First-principles data

crystal; case; theory; remark; solution energy (from the free gas, negative if bound) [eV]
densified non-crystalline SiO2; one Ar atom, lowest-energy site in one cell, centered 2.43 Å from the nearest atom of the pristine glass, shortest contact Ar–O 2.75 Å; r2SCAN on r2SCAN+rVV10 geometries; "not checked against measurements; the glass is a bond-switching model"; 0.53